Calculated properties

parallel bilayer of BN midway between Ab Bc and Ab Ca stacking, in-plane lattice strained -2% along both axes, site letters run upward, cations lowercase and anions uppercase | r2SCAN+rVV10 (remark: not checked against measurements) | energy relative to Ab Bc stacking: 4.16 meV per unit cell | vertical separation between the closest atomic planes of neighboring layers: 3.324 angstrom